First-principles data

[r2SCAN+rVV10] gold (100) surface, bare before adsorption, with 3.0 × 10¹⁴ F atoms/cm² adsorbed, 1.34 nm² cell (remark: from a provisional projection): pre-modification mean ICOHP of the Au-Au back bonds that survive, at surface Au that becomes bonded to 1 added F = -0.71 eV, ICOHP_avg,after of retained Au–Au back bonds for surface Au coordinated by 1 added F = -0.64 eV